Computed values

MACE-MPA-0 (machine-learned potential) predicts that a (110) slab of orthorhombic RhIr2Fe (No. 25) (6.5 Å thick layer) (remark: not the ground state) has an E_surf of 2.14 J/m^2.
r²SCAN gives a (11-20) slab of rhombohedral YLi2O6I (No. 148) (7.7 Å thick layer) an E_surf of 1.59 J/m^2.
PET-MAD-S 1.6 (machine-learned potential) gives a (110) slab of tetragonal Zr2ScMg (No. 99) (6.7 Å thick layer) an E_surf of 1.34 J/m^2.
HSE predicts that the (110) surface of Pt2Pd (I4/mmm) (9.8 Å film) (remark: doubtful: it includes the strain energy of another functional's geometry) has an E_surf of 1.85 J/m^2.
r²SCAN gives a (110) slab of tetragonal Al2La3Mg (No. 123) (10.6 Å thick layer) an E_surf of 0.85 J/m^2.
SG4 predicts that the (001) surface of Pt7Ag4 (C2/m) (20.1 Å film) (remark: doubtful: it includes the strain energy of another functional's geometry) has an E_surf of 1.88 J/m^2.
r²SCAN gives a (11-20) slab of trigonal Cu4NaS4 (No. 164) (7.5 Å thick layer) an E_surf of 0.51 J/m^2.
r²SCAN gives the (010) surface of NiCu5 (Amm2) (3.8 Å film) an E_surf of 1.92 J/m^2.
GGA-PBEsol predicts that a (100) slab of tetragonal In6Rh4La (No. 121) (10.3 Å thick layer) has an E_surf of 1.48 J/m^2.
mBEEF gives a (311) slab of silver (Ag) (7.3 Å thick layer) (remark: doubtful: it includes the strain energy of another functional's geometry) an E_surf of 0.79 J/m^2. In experiments on Ag (Fm-3m), the mean surface energy is 1.14 J/m² (crystal-vapor).
r²SCAN predicts that a (10-10) slab of hexagonal Al3ZnCa3Ge2 (No. 189) (6.0 Å thick layer) has an E_surf of 1.07 J/m^2.
HSE gives the (11-20) surface of NaGaSi (P63/mmc) (4.1 Å film) (remark: doubtful: it includes the strain energy of another functional's geometry) an E_surf of 0.79 J/m^2.